{"compound": "gas-phase ion-pair formation e⁻ + CuF(hfac) → CuF⁺ + hfac⁻ + e⁻", "system": "hfac: hexafluoroacetylacetonato", "method": "B2GP-PLYP-D3(BJ)//ωB97X-D3(BJ)", "remark": "not checked against measurements", "thermochemical onset at 0 K [eV]": 9.70}
{"compound": "gas-phase dissociative ionization e⁻ + SnMe3(O2CH) → SnMe2(O2CH) + CH3⁺ + 2 e⁻", "method": "CCSD(T)//ωB97X-D3(BJ)", "remark": "not checked against measurements", "thermochemical onset at 0 K [eV]": 12.83}
{"compound": "gas-phase ion-pair formation e⁻ + ZrPh(OMe)3 → ZrPh(OMe)2⁺ (rearranged) + OCH3⁻ + e⁻", "method": "r²SCAN-D4//ωB97X-D3(BJ)", "remark": "not checked against measurements", "thermochemical onset at 0 K [eV]": 8.99}
{"compound": "gas-phase dissociative electron attachment e⁻ + Zr(NMe2)3(SMe) → Zr(NMe2)2(SMe) + NMe2⁻", "method": "B2GP-PLYP-D3(BJ)//ωB97X-D3(BJ)", "remark": "not checked against measurements", "thermochemical onset at 0 K [eV]": 3.51}
{"compound": "electron-impact ion-pair formation MoO₂Cl₂(THF) → MoOCl₂(THF)⁺ + O⁻ in the gas phase", "system": "thf: tetrahydrofuran", "method": "ωB97M-V//ωB97X-D3(BJ)", "remark": "not checked against measurements", "thermochemical onset at 0 K [eV]": 11.09}
{"compound": "gas-phase dissociative electron attachment e⁻ + PMe2(tBu) → PMe2 + tBu⁻", "method": "B2GP-PLYP-D3(BJ)//ωB97X-D3(BJ)", "remark": "not checked against measurements", "thermochemical onset at 0 K [eV]": 2.88}
{"compound": "gas-phase dissociative ionization e⁻ + InMe2(iPr-amd) → InMe2⁺ + iPr-amd + 2 e⁻", "system": "iPr-amd: N,N'-diisopropylacetamidinato", "method": "ωB97M-V//ωB97X-D3(BJ)", "remark": "not checked against measurements", "thermochemical onset at 0 K [eV]": 9.59}
{"compound": "gas-phase dissociative electron attachment e⁻ + SnCl3(OMe) → SnCl2(OMe)⁻ + Cl", "method": "CCSD(T)//ωB97X-D3(BJ)", "remark": "not checked against measurements", "thermochemical onset at 0 K [eV]": -0.23}